Relaxed structures from a DFT study of the aqueous cleavage of the Si-N bond of Si(NH2)3-NH2 (a cluster model of silicon nitride) by water; no further explicit waters

They can include metastable forms and fragments. Learned potentials proposed many of the starting structures.

The reactants' complex (10 H, 4 N, 1 O and 1 Si atoms, singlet), relaxed in B3LYP-D4 in a continuum of water:
16
pbc="F F F"
N 0.939 -1.371 -0.387
Si 0.591 0.251 0.07
N 0.03 1.44 -1.04
N 2.097 0.866 0.615
N -0.774 0.056 1.136
O -2.923 -0.963 -0.39
H 1.757 -1.571 -0.959
H 0.178 -2.006 -0.619
H -0.915 1.379 -1.414
H 0.665 1.821 -1.738
H 2.201 1.853 0.838
H 2.707 0.296 1.197
H -0.667 -0.625 1.889
H -1.168 0.912 1.529
H -2.157 -0.621 0.149
H -2.561 -1.719 -0.874

The products' complex (10 H, 4 N, 1 O and 1 Si atoms, singlet), relaxed in B3LYP-D4 in a continuum of water:
16
pbc="F F F"
N 0.703 1.4 -1.405
Si 0.054 0.933 0.111
N 0.32 2.291 1.136
N -1.534 0.378 -0.269
N 0.305 -2.84 0.081
O 0.762 -0.296 0.955
H 1.594 1.888 -1.461
H 0.539 0.838 -2.236
H 0.201 2.183 2.141
H -0.014 3.207 0.84
H -2.158 0.979 -0.805
H -2.062 -0.131 0.437
H -0.58 -3.211 0.434
H 1.031 -3.508 0.353
H 0.247 -2.874 -0.94
H 0.592 -1.237 0.629

An intermediate (10 H, 4 N, 1 O and 1 Si atoms, singlet), relaxed in B3LYP-D4 in a continuum of water:
16
pbc="F F F"
N 0.73 0.956 1.308
Si -0.189 -0.188 0.359
N 0.545 -1.697 -0.13
N 0.815 0.639 -1.324
N -1.66 0.271 -0.467
O -0.98 -0.842 1.771
H 0.407 1.138 2.255
H 1.097 1.81 0.898
H 1.317 -1.743 -0.789
H 0.65 -2.418 0.579
H 1.832 0.565 -1.237
H 0.604 1.631 -1.461
H 0.559 0.163 -2.193
H -1.672 0.93 -1.241
H -1.556 -1.593 1.575
H -2.5 0.379 0.096
